DFT results

## Lu4N2TeSSe (Cm)
PET-MAD-S 1.6 (machine-learned potential) results
compression modulus: 69 GPa

## Ba2NiHg (R3m, #160)
GGA-PBEsol results
compression modulus: 18 GPa

## Hf2GaC (R-3m, #166)
SevenNet-l3i5 (machine-learned potential) results
compression modulus: 127 GPa

## HfTaNb2Ge2 (I4mm, #107)
GGA-PBEsol results
compression modulus: 177 GPa

## MgPb2SnTe4 (P2/m, #10)
PET-OMat-S (machine-learned potential) results
compression modulus: 40 GPa

## Ag2ZnSiTe4 (I-42m)
MACE-MPA-0 (machine-learned potential) results
compression modulus: 39 GPa

## Ga2AsPS6Se2 (P1, #1)
PET-OMAD-S (machine-learned potential) results
compression modulus: 21 GPa

## Sn2Ge4SeTe5 (P3m1)
GGA-PBEsol results
compression modulus: 43 GPa

## Ca2SeH2 (I4/mmm, #139)
GGA-PBEsol results
compression modulus: 52 GPa

## Y3LuZn2In2 (I4mm, #107)
GGA-PBEsol results
compression modulus: 68 GPa

## AgAl5 (C2/m, #12)
EAM (force field) results
compression modulus: 91 GPa

## Al2BiSbO8 (Cmmm)
GGA-PBEsol results
compression modulus: 199 GPa